Simulation summary

Formula & Space group & Case & Theory & Result \\
\hline
Hf2Zr4CoSn2 & Amm2 & - & WC & DOS within ~0.2 eV of E$_F$ 1.011 states/eV per atom \\
orthorhombic RhPt$_2$AlGa & Cmmm & (100) plane strained biaxially by -1.2% & PBEsol & DOS within ~0.2 eV of E$_F$ 0.252 states/eV per atom; strain energy 3.853 meV atom⁻¹; ⟨σ$_∥$⟩ (tension positive) -3.274 GPa \\
trigonal In$_3$Cu$_2$Co$_2$Sb$_3$ & P3m1 & - & r²SCAN & DOS within ~0.2 eV of E$_F$ 0.451 states/eV per atom; Voigt–Reuss–Hill shear modulus 36.27 GPa; Young's modulus (Voigt–Reuss–Hill average) 95.85 GPa; C11 136.6 GPa; C12 78.86 GPa; C13 62.99 GPa \\
tetragonal CaZnBiSb & I4/mmm & - & PBEsol & DOS within ~0.2 eV of E$_F$ 0.212 states/eV per atom; Voigt–Reuss–Hill shear modulus 20.15 GPa; Young's modulus (Voigt–Reuss–Hill average) 52.31 GPa; C11 81.92 GPa; C12 49.06 GPa; C13 28.12 GPa \\